Calculations on As_P (q = 0) (site 2 of 3) in Ta2Nb2AsP3 (space group Cm, no. 8) (24-atom cell, μ_i = μ_i(pure element)) with DFT-PBE yield a formation enthalpy of 0.9 eV. Calculations on Hf_Sr (q = 0) in a sheet of SrHfSe6 (32-atom cell, μ_i = μ_i(pure element)) with DFT (r2SCAN) (remark: doubtful: it includes the strain energy of another functional's geometry) yield a formation enthalpy of -0.6 eV. Calculations on V_N (q = 0) (next to 2 Ge and 1 Si) in ordered Ge1.5Si1.5N4 (space group R3, no. 146) (28-atom cell, μ_i = μ_i(pure element)) with DFT-PBE (remark: doubtful) yield a formation enthalpy of 3.1 eV. With DFT-PBEsol, we obtain for H_i (q = 0) in NaYbS2 (space group R-3m, no. 166) (28-atom cell, μ_i = μ_i(pure element)) a formation enthalpy of 1.9 eV. Calculations on Mo_Te (q = 0) (next to 3 W) in ordered W0.5Mo0.5Te2 (space group P-6m2, no. 187) (24-atom cell, μ_i = μ_i(pure element)) with rev-vdW-DF2 yield a formation enthalpy of 3.9 eV. With DFT (LDA), we obtain for V_O (q = 0) (site 2 of 3) in CdZn2O3 (space group Cmc21, no. 36) (24-atom cell, μ_i = μ_i(pure element)) (remark: doubtful: it includes the strain energy of another functional's geometry) a formation enthalpy of 3.8 eV. With DFT-PBE, we obtain for V_Nb (q = 0) in ordered Ta0.5Nb0.5P2 (space group Cm, no. 8) (36-atom cell, μ_i = μ_i(pure element)) a formation enthalpy of 5.7 eV. Calculations on V_N (q = 0) in ordered Hf0.5Zr0.5N (space group I41/amd, no. 141) (32-atom cell, μ_i = μ_i(pure element)) with DFT (r2SCAN) (remark: doubtful: it includes the strain energy of another functional's geometry) yield a formation enthalpy of 3.6 eV. With DFT (r2SCAN), we obtain for a neutral Ga-on-P antisite (site 2 of 4) in GaAl3P4 (space group P1) (32-atom cell, from the pure elements) a formation enthalpy of 3.7 eV. Calculations on V_Mg (q = 0) in Au3Mg2 (space group P-3m1, no. 164) (supercell of 30 atoms, under magnesium-rich conditions) with MACE-MPA-0 (machine-learned potential) yield a formation enthalpy of 1.7 eV. With PET-MAD-S 1.6 (machine-learned potential), we obtain for a neutral C vacancy in Hf4CN3 (space group Cmmm) (32-atom cell, from the pure elements) a formation enthalpy of 2.3 eV. Calculations on a neutral Mo vacancy in MoSiC2 (space group P63mc) (32-atom cell, from the pure elements) with DFT-PBE yield a formation enthalpy of 2.4 eV. Calculations on a neutral Ru vacancy in RuAl2 (space group I4/mmm) (27-atom cell, Al-rich) with DFT-PBE yield a formation enthalpy of 0.9 eV. Calculations on V_N (q = 0) (site 2 of 4) in TiMoN2 (space group P3m1, no. 156) (32-atom cell, μ_i = μ_i(pure element)) with DFT (r2SCAN) (remark: doubtful: it includes the strain energy of another functional's geometry) yield a formation enthalpy of 3.2 eV. Calculations on V_Mg (q = 0) (site 2 of 2) in CdMg2ZnO4 (space group Pm, no. 6) (32-atom cell, μ_i = μ_i(pure element)) with SevenNet-l3i5 (machine-learned potential) yield a formation enthalpy of 7.8 eV. Calculations on V_Bi (q = 0) in hexagonal sodium bismuthide (space group P63/mmc, no. 194) (supercell of 24 atoms, under bismuth-rich conditions) with PET-OMat-S+D3(BJ) (machine-learned potential) yield a formation enthalpy of 1.5 eV. With TPSS, we obtain for V_B (q = 0) (site 1 of 2) in HfZr2MoB8 (space group Pmmm, no. 47) (24-atom cell, μ_i = μ_i(pure element)) (remark: doubtful: it includes the strain energy of another functional's geometry) a formation enthalpy of 1.8 eV. With DFT-PBE, we obtain for V_Cd (q = 0) (5-fold site) in Cd3SiO5 (tricadmium silicate) (space group P4/nmm, no. 129) (36-atom cell, μ_i = μ_i(pure element)) a formation enthalpy of 4.9 eV. Calculations on V_Ga (q = 0) (site 3 of 4) in Ga4AlP4As (space group Cm, no. 8) (30-atom cell, μ_i = μ_i(pure element)) with DFT (LDA) (remark: doubtful: it includes the strain energy of another functional's geometry) yield a formation enthalpy of 4.6 eV. Calculations on B_i (q = 0) in Nb3C2I (space group P-3m1, no. 164) (24-atom cell, μ_i = μ_i(pure element)) with DFT (r2SCAN) (remark: doubtful: it includes the strain energy of another functional's geometry) yield a formation enthalpy of 2.4 eV. Calculations on V_Zn (q = 0) (next to 3 S and 1 Se) in HgZnSSe (space group P3m1, no. 156) (32-atom cell, μ_i = μ_i(pure element)) with r2SCAN+rVV10 yield a formation enthalpy of 3.4 eV. With rVV10, we obtain for H_i (q = 0) in 4H-tin diselenide (-3% biaxial (0001) strain, 24-atom supercell, Se-rich conditions) (remark: doubtful: it includes the strain energy of another functional's geometry) a formation enthalpy of 0.6 eV. With PET-OMat-S+D3(BJ) (machine-learned potential), we obtain for a neutral Bi-on-Se antisite (6-fold site) in laitakarite (Bi4Se3) (space group R-3m) (28-atom cell, Se-rich) a formation enthalpy of 1.7 eV. With PET-OMAD-S (machine-learned potential), we obtain for a neutral Li interstitial in SnSiGe2 (space group Pm) (24-atom cell, from the pure elements) a formation enthalpy of -0.3 eV. Calculations on V_Mo (q = 0) (site 1 of 2) in δ-molybdenum mononitride (space group P63mc, no. 186) (supercell of 32 atoms, under molybdenum-rich conditions) with DFT-PBEsol yield a formation enthalpy of 1.4 eV. Calculations on V_O (q = 0) (next to 3 Al and 1 Cd) in ZnCdAl4O8 (space group F-43m, no. 216) (28-atom cell, μ_i = μ_i(pure element)) with SevenNet-0 (machine-learned potential) yield a formation enthalpy of 5.3 eV. Calculations on V_Au (q = 0) in PtAu (space group R-3m, no. 166) (supercell of 32 atoms, under gold-rich conditions) with DFT-PBEsol yield a formation enthalpy of 0.8 eV. Calculations on a neutral Ca vacancy in CaCuO2 (space group P4/mmm) (32-atom cell, from the pure elements) with SevenNet-l3i5 (machine-learned potential) yield a formation enthalpy of 6.7 eV. With DFT (r2SCAN), we obtain for V_Cl (q = 0) (next to 1 Cd and 2 Zn) in ordered Zn0.75Cd0.25Cl2 (space group R-3m, no. 166) (24-atom cell, μ_i = μ_i(pure element)) (remark: doubtful: it includes the strain energy of another functional's geometry) a formation enthalpy of 3.4 eV. Calculations on Nb_Al (q = 0) in L21 NbFe2Al (32-atom cell, μ_i = μ_i(pure element)) with LAK (remark: doubtful: it includes the strain energy of another functional's geometry) yield a formation enthalpy of 4.3 eV. With PBE+rVV10L, we obtain for a neutral Ge-on-Zn antisite (site 2 of 2) in Zn2SnGeO6 (space group R3) (40-atom cell, from the pure elements) (remark: doubtful: it includes the strain energy of another functional's geometry) a formation enthalpy of 1.9 eV. Calculations on V_O (q = 0) (site 4 of 4) in CdSn5O6 (space group Pmm2, no. 25) (24-atom cell, μ_i = μ_i(pure element)) with r2SCAN+rVV10 (remark: doubtful: it includes the strain energy of another functional's geometry) yield a formation enthalpy of 3.7 eV.